compound	symmetry	system	theory	remark	result
B3 AlAs	-	selenium-for-arsenic substitution, 1-in-16 replacement	GGA-PBE	doubtful	total spin magnetic moment of the cell 0.183 Bohr magnetons; maximum spin magnetic moment on a single atom 0.003 Bohr magnetons
rhombohedral Cr2 Ge1 Si1 Te6	R3	free-standing 2D crystal, thickness 1 layer	LDA	doubtful: the gap is so narrow that the bands may be crossed or inverted	calculated band gap 0.09 eV